{"formula": "HfMg2B6", "sg": "R-3m", "xc": "DFT (r2SCAN)", "remark": "doubtful: it includes the strain energy of another functional's geometry", "energy of mixing from MgB2 and HfB2 in the P6/mmm structure [meV/atom]": 64.94}